| Crystal | Case | Theory | MoCl displacement along the outward normal at t = 177.6 fs [Å] | MoCl displacement along the outward normal at t = 226.72 fs [Å] |
|---|---|---|---|---|
| initially clean Mo(100) with 2.5 Cl atoms added per nm² | recoil ejection of MoCl from the surface, recoil of 8.093 eV along the outward normal given to the entire MoCl group with the ligands it shares with neighbours, 9 Mo–Mo and 1 Cl–Mo surface bonds, Mo 2.12 Å beneath the top atom, cell area 0.79 nm², 0 K, one trajectory | r2SCAN molecular dynamics | 3.53 | 4.00 |